{"compound": "MnSb(112̄0) slab", "space_group": "P6₃/mmc", "system": "thickness t = 6.0 Å", "method": "DFT (r2SCAN)", "magnetization M [μB/atom]": 1.82}